Simulation summary

At the r2SCAN level, the tungsten dinitride(10-11) surface (No. 181) (15.8-Å-thick slab) shows an average distance from each atom to its closest neighbor of 1.799 Å, a slab thickness d between the centres of the outermost atoms of 14.73 Å and a separation of the closest pair of atoms of 1.697 Å.
According to r2SCAN, the NbPd(101) surface (No. 123) (11.5-Å-thick slab) has an average distance from each atom to its closest neighbor of 2.752 Å, a slab thickness d between the centres of the outermost atoms of 9.212 Å and a separation of the closest pair of atoms of 2.721 Å.
According to HSE06, the hafnium zirconate(110) surface (No. 141) (3.6-Å-thick slab) has an average distance from each atom to its closest neighbor of 1.973 Å, a slab thickness d between the centres of the outermost atoms of 1.930 Å and a separation of the closest pair of atoms of 1.971 Å.
At the HSE06+D3 level, a sheet of CdI2 (R-3m) (1 layer) shows an average distance from each atom to its closest neighbor of 3.005 Å, a geometric thickness (center to center of the outermost atoms) of 3.430 Å and a cell parameter a of 4.273 Å.
According to r2SCAN, the Zr2TaMoC4(11-20) surface (No. 160) (6.4-Å-thick slab) has an average distance from each atom to its closest neighbor of 2.099 Å, a slab thickness d between the centres of the outermost atoms of 4.838 Å and a separation of the closest pair of atoms of 1.978 Å.
According to r2SCAN, the (11-20) surface of BeHfSi (P63/mmc) (5.5 Å film) has an average distance from each atom to its closest neighbor of 2.340 Å, a slab thickness d between the centres of the outermost atoms of 3.933 Å and a separation of the closest pair of atoms of 2.143 Å.
At the PBEsol level, a (10-10) film of CrPdP (about 11 Å thick, with Mo for the outermost Cr) shows an average distance from each atom to its closest neighbor of 2.359 Å, a geometric thickness (center to center of the outermost atoms) of 9.338 Å and a substituent–host NN distance in the slab of 2.361 Å.
At the r2SCAN+D3(BJ) level, an atomically thin sheet of WSTe (No. 6) (2 layers thick) shows an average distance from each atom to its closest neighbor of 2.505 Å, a geometric thickness (center to center of the outermost atoms) of 10.48 Å and a mean interlayer spacing ⟨d⟩ of 6.788 Å.
According to r2SCAN, the (010) surface of Rh2AgZn3 (Cmmm) (12.7 Å film) has an average distance from each atom to its closest neighbor of 2.576 Å, a slab thickness d between the centres of the outermost atoms of 11.05 Å and a separation of the closest pair of atoms of 2.520 Å.
According to r2SCAN, the (11-20) surface of ScAgSn (P-6m2) (7.0 Å film) has an average distance from each atom to its closest neighbor of 2.860 Å, a slab thickness d between the centres of the outermost atoms of 4.986 Å and a separation of the closest pair of atoms of 2.752 Å.
According to HSE06, the Pb4SnSe2Te3(100) surface (No. 44) (8.9-Å-thick slab) has an average distance from each atom to its closest neighbor of 2.904 Å, a slab thickness d between the centres of the outermost atoms of 7.073 Å and a separation of the closest pair of atoms of 2.729 Å.
At the r2SCAN level, the YCuP(110) surface (No. 109) (5.5-Å-thick slab) shows an average distance from each atom to its closest neighbor of 2.428 Å, a slab thickness d between the centres of the outermost atoms of 4.233 Å and a separation of the closest pair of atoms of 2.241 Å.
According to r2SCAN, the AgCu4Al3(11-20) surface (No. 156) (5.5-Å-thick slab) has an average distance from each atom to its closest neighbor of 2.480 Å, a slab thickness d between the centres of the outermost atoms of 4.360 Å and a separation of the closest pair of atoms of 2.381 Å.
According to r2SCAN, the ScZrTi2P2(100) surface (No. 107) (3.7-Å-thick slab) has an average distance from each atom to its closest neighbor of 2.558 Å, a slab thickness d between the centres of the outermost atoms of 2.219 Å and a separation of the closest pair of atoms of 2.530 Å.
According to r2SCAN, the Ag2Al(010) surface (No. 8) (8.7-Å-thick slab) has an average distance from each atom to its closest neighbor of 2.695 Å, a slab thickness d between the centres of the outermost atoms of 7.277 Å and a separation of the closest pair of atoms of 2.648 Å.
At the HSE06 level, the Mg2Cd2STe3(010) surface (No. 8) (4.4-Å-thick slab) shows an average distance from each atom to its closest neighbor of 2.575 Å, a slab thickness d between the centres of the outermost atoms of 3.194 Å and a separation of the closest pair of atoms of 2.360 Å.